r2SCAN gives monoclinic Sr4YSc7O16 in Pm (under 2 GPa) a lowest optical phonon at the zone centre (negative if imaginary) of 91.76 cm⁻¹, a mean electronic relative permittivity of 4.153 and a long-wavelength refractive index (mean over directions) of 2.038.
PBE0-1/3 predicts that monoclinic LaScTa2O8 in C2 (same cell size and shape as LaLuTa2O8) has a lowest optical phonon at the zone centre (negative if imaginary) of 80.45 cm⁻¹.
AM05 predicts that CdLa3O in Pm-3m has a lowest optical phonon at the zone centre (negative if imaginary) of 71.49 cm⁻¹.
PBEsol predicts that tetragonal W2Rh3Zn in P4/mmm has a lowest optical phonon at the zone centre (negative if imaginary) of 84.36 cm⁻¹, a resistivity from phonons at 300 K (in the basal plane) of 9.531 μΩ cm, a resistivity from phonons at 300 K (along c) of 12.14 μΩ cm, an electron-phonon coupling constant λ of 0.360 and an electrons' mean free path at 300 K of 9.832 nm.